DFT results

When Ag at the Σ5 (310)[001] symmetric tilt grain boundary in fcc Ir (one solute atom per 0.94 nm²) is calculated with r²SCAN (remark: not checked against measurements), the segregation energy to the free surface, referenced to a substitutional solute in bulk Ir, most favourable site on either fracture surface (negative favours segregation) is -2.29 eV.

We ran r²SCAN on Pd at the Ir(111)/α-quartz SiO2(0001) coincidence interface with O-terminated SiO2 (one solute per 0.83 nm² of interface, lattice-matched at 13:4 surface cells with a 13.9° twist, mismatch strain of -0.4% and -0.4% taken up by SiO2) (remark: not checked against measurements; an idealized interface, with no sites tried inside the SiO2; the partner has distorted; the fracture surfaces are metastable; the bare oxygen-rich face may have a lower form) and found that its free-surface segregation energy of a solute from a substitutional site in bulk Ir to the Ir fracture surface (negative if bound) is -0.54 eV.